DFT results

Formula; Space group; Case; Functional; Result
B1-MoN; Fm-3m; -; GGA-PBEsol; "density of states within about 0.2 eV of the Fermi level 0.801 states/eV per atom; mean Fermi velocity 6.319 10⁵ m/s"
Fe3Li3Se4; Cm; on the lattice of Fe3Cu3Se4; GGA-PBEsol; "density of states within about 0.2 eV of the Fermi level 0.829 states/eV per atom; spin polarisation near the Fermi level -39.11 %; largest spin moment on one atom 2.404 μB"
BiRuAl2O6; R3, #146; -; r²SCAN; "density of states within about 0.2 eV of the Fermi level 0.399 states/eV per atom; spin polarisation near the Fermi level -99.99 %; largest spin moment on one atom 0.807 μB"
LiZn2; P6/mmm; -; PBE+D3(BJ); "density of states within about 0.2 eV of the Fermi level 0.256 states/eV per atom; mean Fermi velocity 10.07 10⁵ m/s"